First-principles data

S solutes at the coherent Σ3 (112) twin, tilt axis [1-10], in bcc W, substitutional at W site, 8.13 solute atoms/nm² by DFT (r2SCAN) (remark: the solute changed the boundary's structure) => shortest S-W distance 2.37 Å, shortest S-S distance 2.74 Å, Bader charge of the S solute -1.03 e, expansion normal to the boundary, relative to the clean one -0.24 Å